{"compound": "surface reaction SiH₂F_ads → SiH₂_ads + F_ads on single-crystal Mo(111)", "method": "harmonic transition-state theory on optB88-vdW//rev-vdW-DF2", "remark": "the same calculation in rev-vdW-DF2 missed its lab check on barriers", "log10 of the forward rate constant in s⁻¹ at 200 °C": 9.1, "log10 of the forward rate constant in s⁻¹ at 300 °C": 9.8, "log10 of the forward rate constant in s⁻¹ at 400 °C": 10.3, "log10 of the backward rate constant in site⁻¹ s⁻¹ at 300 °C and unit coverages": 7.4}
{"compound": "reaction Cu(Me-amd)* + H* → Cu* + HMe-amd* on Al-terminated θ-CuAl2(001)", "system": "HMe-amd: N,N'-dimethylacetamidine, Me-amd: N,N'-dimethylacetamidinate", "method": "harmonic transition-state theory on optB88-vdW//rev-vdW-DF2", "remark": "the same calculation in rev-vdW-DF2 missed its lab check on barriers; the surface itself rearranges; only an estimate, as no saddle converged", "200 °C forward rate constant per site at unit coverages, log10(k/s⁻¹)": -0.6, "300 °C forward rate constant per site at unit coverages, log10(k/s⁻¹)": 1.6, "400 °C forward rate constant per site at unit coverages, log10(k/s⁻¹)": 3.2, "log10 of the backward rate constant in site⁻¹ s⁻¹ at 300 °C and unit coverages": 3.4}
{"compound": "reaction Rh(acac)(CO)2* + O* → Rh(CO)2* + CH3C(O)2CHC(CH3)O* on Rh(111)", "system": "acac: acetylacetonate", "method": "harmonic transition-state theory on r2SCAN+rVV10//rev-vdW-DF2", "remark": "the same calculation in rev-vdW-DF2 missed its lab check on barriers; the saddle is only one stage's, and another may be higher; DFT didn't follow the whole path; the slab's lower magnetic state isn't used", "200 °C forward rate constant per site at unit coverages, log10(k/s⁻¹)": -5.5, "300 °C forward rate constant per site at unit coverages, log10(k/s⁻¹)": -2.2, "400 °C forward rate constant per site at unit coverages, log10(k/s⁻¹)": 0.1, "log10 of the backward rate constant in site⁻¹ s⁻¹ at 300 °C and unit coverages": 7.9}
{"compound": "reaction W(N(CH3)2)* + H* → W* + HN(CH3)2* on W(110)", "method": "harmonic transition-state theory on rev-vdW-DF2", "remark": "this method missed its lab check on barriers; the saddle is only one stage's, and another may be higher; DFT didn't follow the whole path", "200 °C forward rate constant per site at unit coverages, log10(k/s⁻¹)": -0.9, "300 °C forward rate constant per site at unit coverages, log10(k/s⁻¹)": 1.7, "400 °C forward rate constant per site at unit coverages, log10(k/s⁻¹)": 3.5, "log10 of the backward rate constant in site⁻¹ s⁻¹ at 300 °C and unit coverages": 8.1}
{"compound": "CH₂CHC* → CH₂* + CHC* on Co/Si-terminated CoSi(100) with 15.4 Si/nm² preadsorbed", "system": "periodic surface cell of 1.17 square nanometres", "method": "harmonic transition-state theory on RPBE//rev-vdW-DF2", "remark": "the barrier may be too high, as the path starts above the reactants' lowest state", "log10 of the forward rate constant in s⁻¹ at 200 °C": -15.8, "log10 of the forward rate constant in s⁻¹ at 300 °C": -10.9, "log10 of the forward rate constant in s⁻¹ at 400 °C": -7.4}
{"compound": "reaction RuO(Cp)* → RuO* + (Cp)* on Ru(10-11)", "method": "harmonic transition-state theory on rev-vdW-DF2", "remark": "this method missed its lab check on barriers; DFT didn't follow the whole path", "log10 of the forward rate constant in s⁻¹ at 200 °C": 5.8, "log10 of the forward rate constant in s⁻¹ at 300 °C": 7.0, "log10 of the forward rate constant in s⁻¹ at 400 °C": 7.9, "log10 of the backward rate constant in site⁻¹ s⁻¹ at 300 °C and unit coverages": 3.1}
{"compound": "the reaction Al(Cp)* → Al* + (Cp)* on Al/Ir-terminated IrAl(110)", "method": "harmonic transition-state theory on r2SCAN+rVV10//rev-vdW-DF2", "remark": "the same calculation in rev-vdW-DF2 missed its lab check on barriers", "log10 of the forward rate constant in s⁻¹ at 200 °C": -1.6, "log10 of the forward rate constant in s⁻¹ at 300 °C": 0.7, "log10 of the forward rate constant in s⁻¹ at 400 °C": 2.4, "log10 of the backward rate constant in site⁻¹ s⁻¹ at 300 °C and unit coverages": 6.5, "log10 of the reactive sticking coefficient at 300 °C": 0.0}
{"compound": "the reaction CH3CHCH2* → CH2CHCH2* + H* on Cu(111)", "method": "harmonic transition-state theory on RPBE//rev-vdW-DF2", "remark": "the reactant is unbound in this method, so this means little", "log10 of the forward rate constant in s⁻¹ at 200 °C": 0.9, "log10 of the forward rate constant in s⁻¹ at 300 °C": 2.9, "log10 of the forward rate constant in s⁻¹ at 400 °C": 4.3}
{"compound": "SiClN(CH₃)₂* → N(CH₃)₂* + SiCl* on Si-terminated NiSi₂(111)", "method": "harmonic transition-state theory on r2SCAN+rVV10//rev-vdW-DF2", "remark": "the same calculation in rev-vdW-DF2 missed its lab check on barriers", "log10 of the forward rate constant in s⁻¹ at 200 °C": 8.5, "log10 of the forward rate constant in s⁻¹ at 300 °C": 9.4, "log10 of the forward rate constant in s⁻¹ at 400 °C": 10.1, "log10 of the backward rate constant in site⁻¹ s⁻¹ at 300 °C and unit coverages": 10.5}
{"compound": "reaction Ru(C6H6)(chd)* → Ru(cyclo[CH2CHCHCHCHCH])(C6H6)* + H* on Al-terminated RuAl(100)", "system": "chd: 1,3-cyclohexadiene", "method": "harmonic transition-state theory on rev-vdW-DF2", "remark": "this method missed its lab check on barriers; the barrier may be too low, as DFT didn't follow the whole path", "log10 of the forward rate constant in s⁻¹ at 200 °C": 5.3, "log10 of the forward rate constant in s⁻¹ at 300 °C": 6.4, "log10 of the forward rate constant in s⁻¹ at 400 °C": 7.2, "log10 of the backward rate constant in site⁻¹ s⁻¹ at 300 °C and unit coverages": -5.0, "log10 of the reactive sticking coefficient at 300 °C": -5.7}
{"compound": "surface reaction SiClF* → SiCl* + F* on the Si-terminated PtSi(011) surface (axes b < a < c)", "method": "harmonic transition-state theory on RPBE//rev-vdW-DF2", "log10 of the forward rate constant in s⁻¹ at 200 °C": 4.5, "log10 of the forward rate constant in s⁻¹ at 300 °C": 5.9, "log10 of the forward rate constant in s⁻¹ at 400 °C": 6.9, "log10 of the backward rate constant in site⁻¹ s⁻¹ at 300 °C and unit coverages": 2.2}
{"compound": "splitting of adsorbed Ta(NH₃)F₂ into adsorbed Ta(NH₃)F and one fluorine adatom on the nitrogen-terminated (10-11) plane of epsilon-phase TaN", "method": "harmonic transition-state theory on r2SCAN+rVV10//rev-vdW-DF2", "remark": "the same calculation in rev-vdW-DF2 missed its lab check on barriers", "log10 of the forward rate constant in s⁻¹ at 200 °C": 2.9, "log10 of the forward rate constant in s⁻¹ at 300 °C": 4.7, "log10 of the forward rate constant in s⁻¹ at 400 °C": 6.0, "log10 of the backward rate constant in site⁻¹ s⁻¹ at 300 °C and unit coverages": 2.7}
{"compound": "dissociation of adsorbed SiH₃SiH₂SiH₂ into adsorbed SiH₂SiH₂ and SiH₃ on the Si-terminated (112) surface of tetragonal WSi₂", "method": "harmonic transition-state theory on rev-vdW-DF2", "remark": "this method missed its lab check on barriers", "log10 of the forward rate constant in s⁻¹ at 200 °C": 5.2, "log10 of the forward rate constant in s⁻¹ at 300 °C": 6.5, "log10 of the forward rate constant in s⁻¹ at 400 °C": 7.4, "log10 of the backward rate constant in site⁻¹ s⁻¹ at 300 °C and unit coverages": -1.8}
{"compound": "the reaction CH3N* → CH3* + N* on Si-terminated C49-TiSi2(021) (axes a < c < b)", "method": "harmonic transition-state theory on r2SCAN+rVV10//rev-vdW-DF2", "remark": "the same calculation in rev-vdW-DF2 missed its lab check on barriers", "log10 of the forward rate constant in s⁻¹ at 200 °C": -5.0, "log10 of the forward rate constant in s⁻¹ at 300 °C": -1.6, "log10 of the forward rate constant in s⁻¹ at 400 °C": 0.8, "log10 of the backward rate constant in site⁻¹ s⁻¹ at 300 °C and unit coverages": -10.7}
{"compound": "Al(C₂H₅)₃I* + TiI₃* -> Al(C₂H₅)₂I* + Ti(C₂H₅)I₃* on γ-TiAl(110) with Al termination", "method": "harmonic transition-state theory on rev-vdW-DF2", "remark": "this method missed its lab check on barriers; the program warned about an electronic state; only an estimate, as no saddle converged", "200 °C forward rate constant per site at unit coverages, log10(k/s⁻¹)": 7.0, "300 °C forward rate constant per site at unit coverages, log10(k/s⁻¹)": 7.6, "400 °C forward rate constant per site at unit coverages, log10(k/s⁻¹)": 8.0, "log10 of the backward rate constant in site⁻¹ s⁻¹ at 300 °C and unit coverages": 4.8}
{"compound": "reaction cyclo[C(CH3)CH2CH2CHCH]* → MeCpH* + H* on Ir(111)", "system": "MeCpH: 1-methylcyclopentadiene", "method": "harmonic transition-state theory on RPBE//rev-vdW-DF2", "log10 of the forward rate constant in s⁻¹ at 200 °C": 9.0, "log10 of the forward rate constant in s⁻¹ at 300 °C": 9.7, "log10 of the forward rate constant in s⁻¹ at 400 °C": 10.2, "log10 of the backward rate constant in site⁻¹ s⁻¹ at 300 °C and unit coverages": 5.8}